formula, space group, case, theory, remark, result
Zr₄N₃, Cmmm, same cell size and shape as Ti₄N₃, r2SCAN+D3(BJ), -, electronic density of states near the Fermi level (within about 0.2 eV) 0.356 states/eV per atom
In₂Ga₂N₃Sb, R3m, pressurized to 4 GPa, hybrid DFT (HSE06), -, electronic density of states near the Fermi level (within about 0.2 eV) 0.087 states/eV per atom
WNi2, P6/mmm, -, HISS, -, electronic density of states near the Fermi level (within about 0.2 eV) 0.478 states/eV per atom; average Fermi velocity 6.865 10⁵ m/s; shear modulus (VRH average) 101.7 GPa; VRH-averaged elastic modulus E 273.9 GPa; second-order elastic constant C11 468.8 GPa; second-order elastic constant C12 256.5 GPa
MoVP, P6̄2m, same cell size and shape as NbVP, HISS, -, electronic density of states near the Fermi level (within about 0.2 eV) 0.490 states/eV per atom
Cu₃Cd, Pm3̄m, -, r2SCAN+rVV10+SOC, -, electronic density of states near the Fermi level (within about 0.2 eV) 0.273 states/eV per atom
Rh2Pd3, I4/mmm, on the lattice of Rh2Ni3, hybrid DFT (HSE06), "doubtful: the cells may be in different spin or electronic states, so their differences needn't come from the stated change", electronic density of states near the Fermi level (within about 0.2 eV) 0.897 states/eV per atom
BaGa₄Zn₃, P4/mmm, -, r2SCAN+SOC, -, electronic density of states near the Fermi level (within about 0.2 eV) 0.373 states/eV per atom
VMoS₄, Amm2, -, optB88-vdW, -, electronic density of states near the Fermi level (within about 0.2 eV) 0.548 states/eV per atom
Ta4W5, P-3m1, -, DFT (r2SCAN), -, electronic density of states near the Fermi level (within about 0.2 eV) 0.642 states/eV per atom
Pd₃In, Pm3̄m, +0.8% strain applied along the [110] axis, mBEEF, -, electronic density of states near the Fermi level (within about 0.2 eV) 0.781 states/eV per atom; average Fermi velocity 3.702 10⁵ m/s; strain energy per atom 0.287 meV atom⁻¹; uniaxial stress σ (positive in tension) 0.761 GPa
TaCoIrAl, Pmmm, on the lattice of TaRuIrAl, HSEsol, -, electronic density of states near the Fermi level (within about 0.2 eV) 0.256 states/eV per atom; spin polarization ratio near the Fermi energy 46.72 %; maximum site-projected spin moment 1.795 Bohr magnetons
CrAg₃Se₄, P4̄3m, -, DFT (r2SCAN), -, electronic density of states near the Fermi level (within about 0.2 eV) 0.544 states/eV per atom; spin polarization ratio near the Fermi energy 46.24 %; maximum site-projected spin moment 2.139 Bohr magnetons